First-principles data

We ran DFT (LDA) on NbCu in P4/nmm and found that its density of states within about 0.2 eV of the Fermi energy is 1.004 states/eV per atom and its Fermi-surface average of v_F is 2.858 10⁵ m/s.